First-principles data

Task: estimate the GGA-PBEsol result for Al on Si's site in a stack of amorphous HfO2 and amorphous SiO2 between TiN(001) electrodes with 1.7 more O per nm² (2.9 Å from the electrode's outer plane at interface 2 (with the amorphous SiO2), at a site bonded to 4 O, 8.6×10¹³ per cm²) (remark: one site in one model; not checked against measurements).
Answer: formation energy at the electrode's Fermi level (against fcc Al and Si) -0.31 eV